First-principles data

- Ba2CaB2O6 [R-3m]: DFT-PBEsol elastic Debye temperature θ_D 286.5 K
- ordered GaTe0.25Se0.25S0.5, 2D sheet: MS2 (remark: doubtful) ionization potential (IP) 5.7 eV
- cubic UNi4Al [F-43m], +3% (001) biaxial strain, out-of-plane dimension fixed: DFT-PBEsol (remark: without LO-TO splitting) top zone-centre optical mode 338 cm^-1
- triclinic SnHgZn2Te2Se2 [P1]: DD-RSH-CAM calculated minimum vertical band gap 1.974 eV
- triclinic C10H10Cl2ZnN6O2 [P-1]: rVV10 (remark: doubtful) reciprocal of the direction-averaged inverse hole effective mass 1.726 m_0
- tetragonal AgCuHgSnS4 [I-4]: CAM-B3LYP calculated VBM–CBM gap 3.3 eV
- hexagonal YRu2Cd3 [P6/mmm], under 15 GPa: HISS calculated VBM–CBM gap 0.0 eV
- monoclinic ordered In0.25Sc0.125Al0.625N [Cm]: PET-OMAD-S (machine-learned potential) Voigt–Reuss–Hill shear modulus 79.42 GPa, Young's modulus E in the Hill approximation 206.0 GPa, Poisson's ratio (Voigt–Reuss–Hill average) 0.297, longitudinal wave speed c_L in a polycrystal 7.820 km s⁻¹, transverse sound velocity v_t of the polycrystalline aggregate 4.205 km s⁻¹, elastic Debye temperature θ_D 609.7 K
- FeSbO4 [I41md]: DFT-PBEsol magnetic moment 0.5 μ_B/atom
- monoclinic CuP2MoSe6 [C2]: r²SCAN+rVV10 unit-cell edge length a 6.257 Å, lattice constant b 10.92 Å, unit-cell parameter c 6.963 Å, density 5.068 g/cm³, average distance from each atom to its closest neighbor 2.276 Å
- tetragonal ordered PbZnSe0.5Te1.5 [P-4m2], in the Cd2Zn2SeTe3 lattice: DFT-HSE06 strong-absorption onset (α = 10 μm⁻¹) 1.719 eV, optical reflectivity at a wavelength of 589 nm 30.85 %, 589 nm refractive index 3.376, absorption index k at 589 nm 0.616, 193 nm refractive index 1.539, absorption index k at 193 nm 2.253
- cubic Mg6TiO8 [Fm-3m]: DFT-HSE06 formation energy per atom -2.9 eV per atom
- KSbTe2 [R3m], on the lattice of RbSbTe2: DFT-r2SCAN elastic constant C33 40.65 GPa, elastic constant C44 11.16 GPa, Poisson's ratio (Voigt–Reuss–Hill average) 0.246, longitudinal wave speed c_L in a polycrystal 2.975 km s⁻¹, transverse sound velocity v_t of the polycrystalline aggregate 1.727 km s⁻¹, elastic Debye temperature θ_D 169.9 K
- cubic PdCu4Sn [F-43m]: DFT-r2SCAN formation energy per atom -0.1 eV per atom
- monoclinic InTeCl [C2/m], in the RhTeCl lattice: r²SCAN+rVV10 average distance from each atom to its closest neighbor 2.625 Å, mean In-site bond distance (CN = 6) 2.718 Å
- TaNbMo2 [Pmmm], -1% biaxial strain in the (010) plane: DFT-r2SCAN lowest zone-center optical phonon frequency (negative if imaginary) 161.0 cm^-1